R-MnO2
functional: r2SCAN
bulk modulus: 154 GPa
experimental value: MnO2 (pyrolusite, P42/mnm): bulk modulus = 260 GPa (isothermal)

CoIr in P6_3/mmc
functional: r2SCAN
bulk modulus: 281 GPa

MoMn4C2 in P2_1
functional: r2SCAN
bulk modulus: 119 GPa

MnRuCuAl2 in I4mm
functional: r2SCAN
bulk modulus: 142 GPa